Calculated properties

Compound	System	Functional	Remark	Isotropic ⁶⁷Zn hyperfine coupling (mean over 7 sites where that is Zn) [MHz]	Isotropic ⁶⁷Zn hyperfine coupling (lowest of 7 sites where that is Zn) [MHz]	Isotropic ⁶⁷Zn hyperfine coupling (highest of 7 sites where that is Zn) [MHz]	Scatter (1σ) of the isotropic ⁶⁷Zn hyperfine coupling (over 7 sites where that is Zn) [MHz]
amorphous InGaZnO4 of low density (4.75 g/cm³)	metal with the most spin at interstitial H (charge 0; with a neutral H atom or a hole on O)	r2SCAN	a learned potential made the glass; the isotropic part lacks core polarization; such forms are almost never the stable ones; some sites aren't minima in HSE06; most sites ionize in HSE06	-48.0	-78.0	17.0	35